PBEsol on rescaled r²SCAN geometries predicts that a free-standing 0.21 nm thick (110) film of AlOs in Pm-3m (1 monolayer, 300 K, transport along [001]) (remark: not checked against measurements; the relaxation wasn't fully converged) has a ballistic conductance per width of 4.55 G₀/nm, a ballistic conductance per cross-sectional area of 1.66 ×10¹⁵ S/m², a ratio to the bulk's ballistic conductance per area of 1.32, a ratio to the bulk's conductivity (at the same constant relaxation time) of 0.813 and a share of the ballistic conductance in the majority spin channel of 40 %.
DD-PBE0 on r²SCAN geometries predicts that interstitial Ag in a-SiN:H with 20 at.% H (q = +1 e, Fermi level in mid-gap, arithmetic mean over the global-minimum sites of the cells) (remark: not checked against measurements; the glass is a bond-switching model; the glass settled further in some cells; the guest binds to a flaw of the glass in some cells) has a solution energy (against a free Ag atom) of -0.99 eV.
r²SCAN+rVV10 predicts that the reaction Co(NH3)* + 2 Cl* → CoCl2(NH3)(g) at the added Co atom (originally bonded to 4 Cl) on CoCl2(10-14) with one added CoCl2 unit (1.49 nm² cell) (remark: not checked against measurements) has a desorption energy of the etch product of 1.90 eV.
r²SCAN-D4/SMD//B3LYP-D4 predicts that the aqueous cleavage of the Si-C bond of Si(OH)2F-CH2SiH3 (a cluster model of SiC or SiCO) by OH⁻ with N(CH3)4⁺ (1 M pre-complexed etchant, +3 explicit H2O, associative route) (remark: this method missed its lab check) has a Gibbs energy of the reactant complex relative to the separated reactants (25 °C) of -29.4 kJ/mol, a Gibbs energy of the first transition state relative to the separated reactants (Si-O forms, 25 °C) of 23.5 kJ/mol, a Gibbs energy of the intermediate relative to the separated reactants (adduct, 25 °C) of -2.1 kJ/mol, a Gibbs energy of the second transition state relative to the separated reactants (Si-C breaks and H transfer, 25 °C) of 85.8 kJ/mol and a Gibbs energy of the product complex relative to the separated reactants (25 °C) of -104.1 kJ/mol.
r²SCAN+rVV10 on r²SCAN geometries predicts that the recoil ejection of MoBr2 from the surface of clean Mo(110) surface after addition of 7.2 Br/nm² (kick along the outward normal to the group MoBr2 as a whole with ligands that it shared with its neighbours, which has 10 Mo-Mo and 4 Br-Mo bonds to the surface and whose Mo lies 2.08 Å below the highest atom, 0.84 nm² cell at 0 K) (remark: the same calculation in r2SCAN missed its lab check on differences between elements' cohesive energies) has a frozen-atom removal energy (to take neutral MoBr2 far away with every atom frozen) of 10.33 eV.
r²SCAN+rVV10 predicts that the reaction Cl* + H* → HCl(g) (recombinative desorption) at two bonded surface atoms (In-Cl and As-H) on otherwise adsorbate-free InAs(110) surface (slab model with a 1.57 nm² lateral cell) has a zero-point correction to the activation barrier of -0.09 eV and a zero-point correction to the reaction energy (to the separated products) of -0.04 eV.
r2SCAN gives Cu replacing Ga near the interface of an amorphous SiO2 layer on amorphous InGaZnO4 (z = 2.8 Å into amorphous InGaZnO4, with z = 0 at interface 1) (remark: one site in one model; one charge is only metastable; the glass itself may hold the carrier; includes a wider rearrangement of the stack) a transition level above valence band of amorphous InGaZnO4 (-1/-2) of 1.98 eV.
PBEsol on rescaled r²SCAN geometries gives Ar trapped at a vacancy of Ir in iridium monosilicide (IrSi) in Pnma (remark: not checked against measurements; the small cell strains the interstitial, raising its energy) a log10 of the vacancies per host atom needed to trap half of the Ar (100 °C) of -33.6, a log10 of the vacancies per host atom needed to trap half of the Ar (400 °C) of -18.7 and a log10 of the vacancies per host atom needed to trap half of the Ar (800 °C) of -11.8.
RPBE//r²SCAN+rVV10 gives the etch step (*Si)2(*SiCl)SnCl + Cl(g) → Sn-Cl-Si, with the radical bridging the two atoms whose bond has parted (Cl• breaking the Sn-Si back bond, from the Sn side; Sn in place of the reacting Si atom) on Cl-terminated Si(100)-(2×1), one Cl per dimer atom (periodic surface cell, 1.18 nm² in area) (remark: not checked against measurements; other bonds change too; without the halogen atom's spin-orbit coupling) a reaction energy (from the separated reactants to the product) of -0.75 eV.
r²SCAN ΔSCF on r²SCAN+rVV10 geometries gives a Zn atom (bonded to 2 O of the surface) of the adsorbed product of the step O-ZnCl* + H → O-Zn* + HCl (earlier: ZnCl2 binds at O-H and loses Cl as HCl) on (101)-oriented α-cristobalite SiO2 with a single-silanol surface concentration of 4.9 × 10¹⁴ cm⁻² (adsorbed at a surface density of 0.61 × 10¹⁴ per cm²) (remark: its lab check passed, but had no case like this; its calibration, in a metal, may not carry over; the product may have lower forms; about the mean of a spin-split line) a core-level Zn 2p3/2 binding energy (from the vacuum level of the adsorbate-free surface, calibrated to one measured line) of 1028.60 eV.
r²SCAN on HSE06 geometries predicts that Os on Ti's site in tetragonal SrTiO3 in I4/mcm (charge +2, spin 1, about C1 symmetry, nucleus: O with 1 Os at 1.96 Å, 1 Ti at 1.98 Å and 2 Sr at 2.74 to 2.75 Å, 1.96 Å from the atom with the most spin) (remark: some of the distortion may be the host's own) has a quadrupole coupling eQVzz/h of ¹⁷O of -4.10 MHz and a net spin on the atom (in its Voronoi cell) of 0.117 electrons.
HSE06 on r²SCAN+rVV10 geometries gives an antiparallel bilayer of CdI2-type ZnBr2 on SnS2 in AbC BaC stacking (sites lettered from the bottom, anions in capitals, strained to a common lattice) (remark: not checked against measurements) a valence band maximum relative to the vacuum above (at 0.32 of the way from Γ to M) of -7.390 eV, a share of the valence band maximum on layer 1 from the bottom of 98 %, a share of the valence band maximum on layer 2 from the bottom of 2 %, a conduction band minimum relative to the vacuum above (at M) of -4.924 eV, a share of the conduction band minimum on layer 1 from the bottom of 99 % and a share of the conduction band minimum on layer 2 from the bottom of 1 %.
rev-vdW-DF2 predicts that an ordered monolayer of the phosphonic acid C4H11O3P (R-PO(OH)2 → RPO3* + H2, R = butyl) on bare NiAl(110) surface (packing density 3.46 molecules/nm², 2 per supercell) (remark: this kind of calculation missed its lab check; the molecules pull a cation off the surface, and may etch it) has a monolayer thickness (from the uncoated surface's top atom to the molecules', not counting H) of 6.2 Å.
LDA predicts that Hf0.5Zr0.5O2:Ag (6.25 cat%) in the monoclinic P21/c phase with compensating V_O on 4.69% of sites (zero external stress, random alloy modelled by one Hf15Zr15Ag2O61 SQS) (remark: not checked against measurements) has a shortest edge of the pseudocubic cell of 5.075 Å, a middle edge of the pseudocubic cell of 5.150 Å and a longest edge of the pseudocubic cell of 5.251 Å.
r²SCAN+rVV10 gives Nd-doped antipolar orthorhombic Pbca ZrO2 with 6.25% Nd on the cation sites and 1.56% charge-compensating O vacancies on the O sites (epitaxially strained to the (001) plane of the polar phase at 0% biaxial strain, in its own lowest-energy orientation, single Zr30Nd2O63 SQS) (remark: not checked against measurements) a shortest edge of the pseudocubic cell of 5.083 Å, a middle edge of the pseudocubic cell of 5.108 Å and a longest edge of the pseudocubic cell of 5.295 Å.
r²SCAN + T-matrix and Boltzmann transport predicts that a Cr-for-In substitution in ZB indium monophosphide (charge state 0, 3 unpaired spins, defect concentration 1e20 cm⁻³) (remark: this method missed its lab check; leaves out scattering by the defect's spin or reorientation; rough, as its electronic state depends on the k-points) has a reduction of the lattice thermal conductivity at 300 K of 81 % and an added thermal resistivity at 300 K of 67 m K/kW.
r²SCAN ΔSCF on r²SCAN+rVV10 geometries predicts that a Ti atom (in C6H18N3Ti; bonded to 3 N, and to Si of the surface) of the adsorbed product of the step Si-H* + Ti(NMe2)4 → Si-Ti(NMe2)3* + HNMe2 on (100)-oriented Si0.5Ge0.5 in the 2×1 dimer reconstruction with one chemisorbed H at every dimer atom (adsorbed at a surface density of 0.82 × 10¹⁴ per cm²) (remark: not checked against measurements; one random arrangement of the alloy; the product may have lower forms; less sure for a transition metal in a compound) has a core-level Ti 2p3/2 binding-energy shift (relative to Ti bonded to 4 N in gaseous Ti(NMe2)4) of -0.36 eV, an initial-state part of the Ti 2p3/2 shift (relative to Ti bonded to 4 N in gaseous Ti(NMe2)4) of 1.20 eV and a final-state (screening) part of the Ti 2p3/2 shift (relative to Ti bonded to 4 N in gaseous Ti(NMe2)4) of -1.56 eV.
r2SCAN gives He trapped at a vacancy of Ti in AlTiN2 in I41/amd (He next to 6 N, one Al atom moved from its own site to a site of Ti, including the vacancy's formation, He taken from He gas, removed Ti referred to the pure element) (remark: not checked against measurements) a solution energy (without zero-point energy) of 3.40 eV and a solution energy (with zero-point energy) of 3.51 eV.
ωB97X-D3(BJ) gives the gas-phase reaction Hf(N(CH3)2)3Cp + cyclo[OSiH2OSiH2] → Hf(OSiH2OSiH2(cyclo[CHCHCHCHCH]))(N(CH3)2)3 (second reactant: a molecular model of a siloxane ring of two Si; surface modeled: silica) a Hirshfeld charge on the Hf in the product of 0.74 e and a Hirshfeld charge on the Si at the reaction site in the product of 0.40 e.
rev-vdW-DF2 predicts that the CH3NCH2* → CH3NCH* + H* step on the (101) face of Al/Cu-terminated θ-CuAl2 (remark: not checked against measurements) has a reaction energy (each species adsorbed separately) of 0.31 eV.
CCSD(T)//ωB97X-D3(BJ) gives vapor-phase GeH2 insertion into a bond of NbF5 producing Nb(GeH2F)F4 (remark: the same calculation in ωB97M-V missed its lab check on transition metals' reaction enthalpies; the bond is only partly broken in the product) a reaction enthalpy at 298 K of -88.0 kJ/mol.
r²SCAN+rVV10 gives a free-standing (100) slab of polar orthorhombic (Pca21) HfO2 with 6 cation layers (spontaneous polarization along c, 1×2 cell, bare surfaces, co-doped with 1 La (on Hf) and 1 H (interstitial) per 51 Å², dopants in the subsurface (second) cation plane) (remark: not checked against measurements; includes a lasting rearrangement of the host; includes a move of the H to the surface) a mean change on doping in the bond vectors of cation layer 1 (counted from the face near the dopants) of 0.98 Å, a mean change on doping in the bond vectors of cation layer 2 (counted from the face near the dopants) of 0.48 Å, a mean change on doping in the bond vectors of cation layer 3 (counted from the face near the dopants) of 0.13 Å, a mean change on doping in the bond vectors of cation layer 4 (counted from the face near the dopants) of 0.04 Å, a mean change on doping in the bond vectors of cation layer 5 (counted from the face near the dopants) of 0.02 Å and a mean change on doping in the bond vectors of cation layer 6 (counted from the face near the dopants) of 0.01 Å.
ωB97X-D3(BJ) gives gaseous Rh(C2H5)(hfac)I(CO)2 (hfac: hexafluoroacetylacetonate) a dipole moment of 4.60 D.
HSE06 on r²SCAN+rVV10 geometries predicts that the tetragonal polymorph of Hf0.5Zr0.5O2 (P42/nmc) with tin replacing 6.25% of the host cations (epitaxially strained to the (111) plane of the polar phase at -2% biaxial strain, in its own lowest-energy orientation, single Hf15Zr15Sn2O64 SQS) (remark: the same calculation in r2SCAN+rVV10 missed its lab check; the tetragonal cell is distorted, and is tetragonal only on average) has an energy relative to the polar Pca21 film of 3.1 meV per formula unit.